DFT results

Task: estimate the rMS-RPBEl result for Ga<sub>3</sub>Al<sub>2</sub>NP<sub>4</sub>(010) [Cm, No. 8] (3.7 Å thick).
Answer: ionization potential 5.9 eV

Q: What does mBEEF give for ordered In<sub>0.4</sub>Al<sub>0.6</sub>As(010) [Cm, No. 8] (6.2 Å thick)?
A: The ionization potential is 5.6 eV.